Calculated properties

crystal & space group & case & functional & remark & result & lab value \\
\hline
K$_2$HgSnSe$_4$ & I-42m, #121 & (001)-oriented surface, 10.4 Å film & HSE & - & valence band maximum below the vacuum level 5.90 eV & - \\
YFe6Si6 & P6/mmm & (10-11) surface, 7.4 Å film & GGA-PBEsol & - & density of states N(E) averaged over approximately E$_F$ ± 0.2 eV 0.748 states/eV per atom; near-E$_F$ spin polarization -42.19 %; highest spin magnetic moment among all atomic sites 1.679 μ_B & - \\
CsZnBr$_3$ & C2/m, #12 & (001)-oriented surface, 17.4 Å film & HSE & - & ⟨d$_{NN}$⟩ 2.665 Å; z$_{max}$ − z$_{min}$ of the slab's atomic positions 14.61 Å; shortest interatomic contact 2.361 Å & - \\
BaPdCuGa$_2$ & Cmme, #67 & - & GGA-PBEsol & - & density of states N(E) averaged over approximately E$_F$ ± 0.4 eV 0.559 states/eV per atom & - \\
MoFe$_2$Al & Fm-3m, #225 & - & PBEsol+SOC & not the ground state & theoretical energy gap 0.00 eV & - \\
SrCa$_3$MgZn$_3$ & Fmmm, #69 & - & r²SCAN & - & average distance from Ca to its 14 nearest neighbors 3.488 Å & - \\
Ir3Al4 & R-3m & (0001) surface, 13.5 Å film & r²SCAN & - & density of states N(E) averaged over approximately E$_F$ ± 0.2 eV 0.419 states/eV per atom & - \\
ordered CdS$_{0.5}$Se$_{0.5}$ & R3m, #160 & neutral O$_{i}$, 48-atom cell, from the pure elements & HSE & - & formation energy E$_f$ 0.15 eV & - \\
InAl$_2$B$_2$As$_5$ & R3m, #160 & (11-20)-oriented surface, 5.7 Å film & BEEF-vdW & - & EA 4.46 eV & - \\
Dy2O2S & P-3m1 & - & GGA-PBEsol & - & cell length a 3.755 Å; lattice parameter c 6.506 Å; density ρ 8.133 g/cm³; ⟨d$_{NN}$⟩ 2.361 Å; shortest interatomic contact 2.243 Å & a = 3.803, c = 6.603 Å (La2O3 type), density 7.88 g/cm³ (X-ray) \\
A15 V$_3$Pt & - & Pb$_{Pt}$, 1 in 8 & r²SCAN & - & density of states N(E) averaged over approximately E$_F$ ± 0.4 eV 1.094 states/eV per atom & - \\
ordered InP$_{0.8}$As$_{0.2}$ & I-4, #82 & (100)-oriented surface, 14.0 Å film & GGA-PBEsol & - & EA 3.80 eV & - \\
AgNiSO$_4$F & P-1, #2 & neutral Ni$_{S}$, 32-atom cell & r²SCAN & - & mean outward displacement of first-shell atoms from the defect site 0.287 Å; displacement d$_{max}$ of the most displaced host atom 0.630 Å & - \\
Ta3Nb2C5 & Immm & neutral Ta vacancy (site 1 of 2), 50-atom cell & AM05 & - & density of states N(E) averaged over approximately E$_F$ ± 0.4 eV 0.303 states/eV per atom & - \\
Ge$_3$S$_2$Se & P2$_1$/m, #11 & P$_{S}$ (site 1 of 2), 25% P & rVV10 & - & theoretical energy gap between occupied and unoccupied states 0.000 eV & - \\
HfZrCuSi$_4$ & Cmcm, #63 & (001)-oriented surface, 9.1 Å film & HSE & - & theoretical energy gap 0.00 eV & - \\
SrCo$_2$P$_4$ & I4/mmm, #139 & - & SG4 & - & atomic volume 16.1 Å³ per atom & - \\
Mg2TeS & Cmmm & - & HSE & doubtful: the cell and its end members may not have kept one structure & alloy formation enthalpy from the P42/mnm parent compounds MgTe and MgS 25.03 meV/atom & - \\
Ti$_2$PdCu$_2$Zn$_2$ & R-3m, #166 & (10-11)-oriented surface, 10.8 Å film & r²SCAN & - & magnetization M 0.31 μB per atom & - \\
Fe$_3$Co$_2$PtNi$_6$ & Pm, #6 & - & EAM (force field) & doubtful: it relaxed to a cell whose proportions differ from the given one's by over 8% & aggregate shear-wave velocity V$_S$ 2.429 km/s; Debye temperature from elastic constants 362.6 K & - \\
CaMgCu & P21/c & - & HSE & - & density of states N(E) averaged over approximately E$_F$ ± 0.4 eV 0.468 states/eV per atom & - \\
ZrVO$_4$ & P2/c, #13 & neutral H$_{i}$, 24-atom cell & r²SCAN & - & cell spin magnetic moment 5 μ_B; highest spin magnetic moment among all atomic sites 1.432 μ_B & - \\
Ba3Sr2In4 & P-3m1 & (10-11) surface, 9.2 Å film & r²SCAN & - & density of states N(E) averaged over approximately E$_F$ ± 0.2 eV 0.539 states/eV per atom & - \\
AuNiBi & F-43m, #216 & - & HSE & - & density of states N(E) averaged over approximately E$_F$ ± 0.4 eV 0.339 states/eV per atom & - \\